Calculated properties

* tetragonal RbLiFe2O4 (No. 139): r2SCAN+U site magnetic moment (max.) 3.68 μ_B, magnetisation μ_0M 0.00 T, energy of the lowest non-ferromagnetic order relative to the ferromagnetic state -117 meV per magnetic atom
* tetragonal Ba3FeTiN4 (No. 111): DFT (r2SCAN) site magnetic moment (max.) 3.20 μ_B, magnetisation μ_0M 0.00 T, magnitude of the spin polarization at the Fermi level 0.00 %, energy of the lowest non-ferromagnetic order relative to the ferromagnetic state -23 meV per magnetic atom
* MgFe7V4O16 (P2/m): DFT (r2SCAN) site magnetic moment (max.) 3.70 μ_B, magnetisation μ_0M 0.23 T, magnitude of the spin polarization at the Fermi level 23 %, energy of the lowest non-ferromagnetic order relative to the ferromagnetic state -229 meV per magnetic atom
* monoclinic Ba2BiCoO5 (No. 4): r2SCAN+U site magnetic moment (max.) 2.72 μ_B, magnetisation μ_0M 0.00 T, energy of the lowest non-ferromagnetic order relative to the ferromagnetic state -4 meV per magnetic atom
* tetragonal GdIrO3 (No. 139): DFT (r2SCAN) site magnetic moment (max.) 6.84 μ_B, magnetisation μ_0M 0.00 T, magnitude of the spin polarization at the Fermi level 0.00 %, energy of the lowest non-ferromagnetic order relative to the ferromagnetic state -5 meV per magnetic atom
* triclinic Rh3F4 (No. 1): DFT (r2SCAN) (remark: the magnetic order is undecided) site magnetic moment (max.) 1.24 μ_B, magnitude of the spin polarization at the Fermi level 5 %, energy of the lowest non-ferromagnetic order relative to the ferromagnetic state 0.0 meV per magnetic atom
* trigonal Ni2WO6 (No. 143): r2SCAN+U site magnetic moment (max.) 1.71 μ_B, magnetisation μ_0M 0.00 T, energy of the lowest non-ferromagnetic order relative to the ferromagnetic state -10 meV per magnetic atom
* trigonal ZrCo2Ag (No. 143): DFT (r2SCAN) (remark: the magnetic order is undecided) site magnetic moment (max.) 1.67 μ_B, magnetisation μ_0M 0.19 T, magnitude of the spin polarization at the Fermi level 9 %, energy of the lowest non-ferromagnetic order relative to the ferromagnetic state -6 meV per magnetic atom